{"formula": "amorphous SiO2 with 4.1 F per nm²", "case": "reaction aniline → NHPh* + H* (by N-H scission, opening one of the surface's Si-O bonds), 1.45 nm² cell, gas at 10 Pa", "xc": "transition-state theory on r²SCAN+rVV10", "remark": "this method missed its lab check on sticking probabilities; one patch of a glass that a learned potential made; the product can fall back, so it assumes a further step that takes 1 s; the slab has a lower form; with estimated vibrations", "log10 of the net rate per site in s⁻¹, ignoring competing reactions (150 °C)": -11.3, "log10 of the net rate per site in s⁻¹, ignoring competing reactions (250 °C)": -11.9, "log10 of the net rate per site in s⁻¹, ignoring competing reactions (350 °C)": -12.2, "log10 of the net rate per site in s⁻¹, ignoring competing reactions (450 °C)": -12.5}
{"formula": "amorphous Si3N4 surface with 4.3 NH2 nm⁻² and 4.3 NH nm⁻²", "case": "reaction C6H4N3* + H* → benzotriazole at a full inhibitor layer of benzotriazole (bound by benzotriazole + NH2* → C6H4N3* + NH3; 3.4 per nm²), 1.16 nm² cell", "xc": "transition-state theory on optB88-vdW//r²SCAN+rVV10", "remark": "r2SCAN+rVV10 missed its lab check on layers' densities and losses; its edge-sharing tetrahedra may be unusually reactive; one patch of a glass that a learned potential made; the loss may only thin the layer; the products lie above the transition state; the saddle may be that of another motion; the slab has a lower form", "log10 of the net rate per site in s⁻¹, ignoring competing reactions (150 °C)": -27.7, "log10 of the net rate per site in s⁻¹, ignoring competing reactions (250 °C)": -19.0, "log10 of the net rate per site in s⁻¹, ignoring competing reactions (350 °C)": -13.2, "log10 of the net rate per site in s⁻¹, ignoring competing reactions (450 °C)": -9.1}
{"formula": "amorphous HfO2 with 6.7 OH/nm²", "case": "reaction [C4H9S]* + Hf(NEtMe)4 → NEtMe* + [C4H9S]Hf(NEtMe)3 (Hf(NEtMe)4 = tetrakis(ethylmethylamido)hafnium) at a full inhibitor layer of butanethiol (bound by BuSH + OH* → C4H9S* + H2O; 3.3 per nm²), less one molecule per cell,, 1.19 nm² cell, gas at 10 Pa", "xc": "transition-state theory on optB88-vdW//r²SCAN+rVV10", "remark": "not checked against measurements; an unconfirmed saddle; one patch of a glass that a learned potential made; the separated products may be too high; with estimated vibrations", "log10 of the net rate per site in s⁻¹, ignoring competing reactions (150 °C)": -15.1, "log10 of the net rate per site in s⁻¹, ignoring competing reactions (250 °C)": -11.6, "log10 of the net rate per site in s⁻¹, ignoring competing reactions (350 °C)": -9.4}
{"formula": "bare Ru(0001)", "case": "reaction ethanedithiol → C2H5S2* + H* (by S-H scission; ethanedithiol = 1,2-ethanedithiol), 1.01 nm² cell, gas at 10 Pa", "xc": "transition-state theory on optB88-vdW//r²SCAN+rVV10", "remark": "r2SCAN+rVV10 missed its lab check on sticking probabilities; an upper limit; no saddle was found", "log10 of the net rate per site in s⁻¹, ignoring competing reactions (150 °C)": 4.4, "log10 of the net rate per site in s⁻¹, ignoring competing reactions (250 °C)": 4.4, "log10 of the net rate per site in s⁻¹, ignoring competing reactions (350 °C)": 4.3, "log10 of the net rate per site in s⁻¹, ignoring competing reactions (450 °C)": 4.3}
{"formula": "clean (110) surface of tungsten", "case": "reaction HfCl4 → HfCl3* + Cl* at a full inhibitor layer of hexanethiol (bound by HexSH → C6H13S* + ½ H2; 6.1 per nm²), 1.48 nm² cell, gas at 10 Pa", "xc": "transition-state theory on optB88-vdW//r²SCAN+rVV10", "remark": "not checked against measurements; a higher saddle may lie on the way; from a constrained structure, not a true saddle; the inhibitors move aside, over an unknown barrier; the product can fall back, so it assumes a further step that takes 1 s; the top may be a constrained point on the way into the layer; with estimated vibrations", "log10 of the net rate per site in s⁻¹, ignoring competing reactions (150 °C)": -32.0, "log10 of the net rate per site in s⁻¹, ignoring competing reactions (250 °C)": -28.5, "log10 of the net rate per site in s⁻¹, ignoring competing reactions (350 °C)": -26.2}
{"formula": "amorphous Al2O3 with 7.2 OH/nm²", "case": "reaction O-H* + SiMe2(NMe2)2 → O-SiMe2(NMe2)* + HNMe2 (SiMe2(NMe2)2 = bis(dimethylamino)dimethylsilane), 1.11 nm² cell, gas at 10 Pa", "xc": "transition-state theory on optB88-vdW//r²SCAN+rVV10", "remark": "r2SCAN+rVV10 missed its lab check on sticking probabilities; a higher saddle may lie on the way; one patch of a glass that a learned potential made; the slab has a lower form", "log10 of the net rate per site in s⁻¹, ignoring competing reactions (150 °C)": 2.1, "log10 of the net rate per site in s⁻¹, ignoring competing reactions (250 °C)": 1.0, "log10 of the net rate per site in s⁻¹, ignoring competing reactions (350 °C)": 0.0, "log10 of the net rate per site in s⁻¹, ignoring competing reactions (450 °C)": -0.7}